Calculated properties

Crystal & Space group & System & Functional & Remark & Surface energy [J/m2] \\
\hline
PtAl3 & Pnma & (100) surface, 3.4 Å film & r2SCAN & doubtful & 1.15 \\
TaVGe & Pnma & (010) surface, 5.1 Å film & r2SCAN & - & 2.65 \\
CuCd2P2O8 & P-1 & (001) surface plane, slab thickness = 19.5 Å & PBEsol & - & 0.37 \\
Zn4Au5Ge & P4/mmm & (101) surface plane, slab thickness = 12.5 Å & vdW-DF & doubtful: it includes the strain energy of another functional's geometry & 1.11 \\
GaAuMg6 & I4/mmm & (100) surface plane, slab thickness = 4.9 Å & r²SCAN+D3(BJ) & - & 0.84 \\
KIrSe2 & R-3m & (11-20) surface, 11.6 Å film & PBEsol & - & 0.84 \\
Rh2Sn & Pnma & (110) surface, 5.0 Å film & PBEsol & - & 1.80 \\
RbIO3 & Pmn21 & (100) surface plane, slab thickness = 12.6 Å & MACE-MPA-0 (machine-learned potential) & - & 0.18 \\
CrV3 & P4/mmm & (110) surface plane, slab thickness = 6.2 Å & HSE06 & doubtful: it includes the strain energy of another functional's geometry & 3.01 \\
SnSeTe & Pnma & (010) surface plane, slab thickness = 4.0 Å & rev-vdW-DF2 & doubtful: it includes the strain energy of another functional's geometry & 0.32 \\
RuMo2Te4 & P-1 & (100) surface plane, slab thickness = 13.8 Å & SCAN+rVV10 & doubtful: it includes the strain energy of another functional's geometry & 0.39 \\
PbSr2 & Pnma & (001) surface plane, slab thickness = 15.1 Å & r²SCAN+SOC & doubtful: it includes the strain energy of another functional's geometry & 0.53 \\
Co3WTi4 & P4/mmm & (110) surface plane, slab thickness = 4.3 Å & PBEsol & - & 2.24 \\
NbRhPtCu & I-4m2 & (100) surface, 3.9 Å film & r2SCAN & - & 2.49 \\
Al5Co4Ir & Cmmm & (100) surface plane, slab thickness = 8.1 Å & r2SCAN & - & 2.35 \\
Pd3As2 & Ibam & (010) surface, 15.4 Å film & PBEsol & - & 0.76 \\
MoTa4C4 & I4/m & (100) surface plane, slab thickness = 13.8 Å & BEEF-vdW & doubtful: it includes the strain energy of another functional's geometry & 2.71 \\
Ag2TeI4 & I4/m & (100) surface plane, slab thickness = 12.0 Å & WC & doubtful: it includes the strain energy of another functional's geometry & 0.27 \\
Au2MgSrGe2 & P-3m1 & (11-20) surface plane, slab thickness = 4.4 Å & TM & doubtful: it includes the strain energy of another functional's geometry & 0.98 \\
MnBaP2Se8 & P-3 & (11-20) surface plane, slab thickness = 9.1 Å & PBEsol & - & 0.26 \\
AlGaZn2Ca & Imm2 & (100) surface plane, slab thickness = 8.1 Å & MACE-MPA-0 (machine-learned potential) & - & 0.90 \\
Ru2WNbTa2 & Cmmm & (100) surface plane, slab thickness = 4.4 Å & HSE06 & doubtful: it includes the strain energy of another functional's geometry & 2.70 \\
Sn2Ta & I4/mcm & (101) surface plane, slab thickness = 10.8 Å & r2SCAN & - & 1.06 \\
GaAgV4C2 & P-6m2 & (11-20) surface plane, slab thickness = 7.2 Å & WC & doubtful: it includes the strain energy of another functional's geometry & 2.98 \\